Computed values

DFT-r2SCAN predicts that a neutral Ir-on-Pt antisite in La8RuIrPt2 (P2/m) (24-atom cell) has a mean outward shift of the defect site's first shell of neighbours of -0.066 Å and a largest shift of a host atom of 0.122 Å. DFT-PBEsol gives P incorporated on the Sb sublattice in Zn$_{2}$Ni$_{9}$Sb (P4/mmm) (1 out of 4) a substitution energy of -0.57 eV. vdW-DF gives Sc6Ag5Cu (Immm) a density of states within about 0.4 eV of the Fermi level of 1.000 states/eV per atom. B3PW91 gives a neutral vacancy on the O sublattice (next to 2 In and 1 Sb) in In$_{2}$MoSbO$_{8}$ (Cmmm) (24-atom supercell) (remark: not the ground state; doubtful) a calculated widest gap near the Fermi level of 1.305 eV. DFT (LDA) gives a (101)-oriented Al$_{4}$PtGe surface (P4/mmm) (13.8-Å-thick slab) a work function of 4.16 eV. DFT-HSE06 gives Sr substituting for K in KIn2ClBr2 (I4/mmm) (1 in 5) a calculated widest gap near the Fermi level of 2.321 eV and a calculated gap between filled and empty levels of 0.000 eV. r2SCAN+D4 gives the (010) surface of MgZn3SSe3 (Cm) (8.0 Å film) an electron affinity of 3.32 eV. DFT-PBEsol gives a neutral H interstitial defect in Zn$_{2}$Cu$_{3}$Ta (P4/mmm) (24-atom supercell) a density of states within about 0.4 eV of the Fermi level of 0.367 states/eV per atom. DFT-PBEsol predicts that MnRh6CdIn4 (Cmmm) has a density of states within about 0.4 eV of the Fermi level of 0.369 states/eV per atom, a spin polarisation near the Fermi level of 19.62 %, a largest spin moment on one atom of 3.785 μB and an energy of mixing from MnRh6In5 and MnRh6Cd5 in the Cmmm structure of -21.99 meV/atom. PET-OMat-S (machine-learned potential) gives Nb3W3Mo2 (Immm) a shear modulus (Hill average) of 84.30 GPa, a Young's modulus (Hill average) of 226.2 GPa, a Poisson's ratio (Hill average) of 0.342, a longitudinal speed of sound in a polycrystal of 5.263 km/s, a transverse speed of sound in a polycrystal of 2.579 km/s and an elastic Debye temperature of 337.1 K. DFT-PBEsol predicts that Ta$_{6}$V$_{2}$HfC$_{6}$ (Immm) has a density of states within about 0.4 eV of the Fermi level of 0.469 states/eV per atom and an energy of mixing from HfTa2C2 and VTa2C2 in the Immm structure of 37.62 meV/atom. DFT-PBEsol predicts that Ir incorporated on the Pt sublattice (next to 4 Ge, 3 Pd and 3 Pt) in NiPt$_{2}$PdGe$_{2}$ (P3m1) (1 out of 12) has a density of states within about 0.4 eV of the Fermi level of 0.380 states/eV per atom. DFT-PBEsol predicts that Cd5SSe4 (I-4m2) has a hole mass (harmonic mean over directions) of 0.158 m_e, a shear modulus (Hill average) of 15.81 GPa, a Young's modulus (Hill average) of 43.19 GPa, an elastic constant C11 of 80.34 GPa and an elastic constant C12 of 33.68 GPa. r2SCAN+D3(BJ) predicts that In incorporated on the Cd sublattice in Zn$_{3}$CdSe$_{3}$Te (R3m) (1 out of 4) has a substitution energy of 1.24 eV. DFT-PBEsol predicts that Cl substituting for S in BaAu2SnS4 (I222) (1 in 16) has a net spin moment of the cell of 0.992 μB and a largest spin moment on one atom of 0.160 μB. DFT-HSE06 gives Mo incorporated on the Ir sublattice in IrCa$_{4}$O$_{6}$ (R-3c) (1 out of 4) (remark: doubtful: it includes the strain energy of another functional's geometry) a substitution energy of -4.27 eV.